First-principles data

According to HSE06+D3(BJ), PtSnS2Se2 in Pm (at 6 GPa) has a calculated energy gap of 0.30 eV.